Computed values

| Crystal | Symmetry | Case | Method | Remark | Isotropic ¹⁷⁷Hf hyperfine coupling a [MHz] | Axial ¹⁷⁷Hf hyperfine coupling b (A∥ = a + 2b) [MHz] |
|---|---|---|---|---|---|---|
| monoclinic hafnium oxide | P2$_1$/c | defect pair of C substituting for O and W substituting for Hf, charge -1, spin 1/2, on the O site with 4 Hf at a mean 2.20 Å, about C1 symmetry, nucleus: Hf with 6 O at 2.06 to 2.24 Å and 1 C at 2.29 Å, 3.53 Å from the atom with the most spin | DD-PBE0 on HSE06 geometries | hardly checked against measurements for such a metal; the isotropic part lacks core polarization | -8.34 | -0.90 |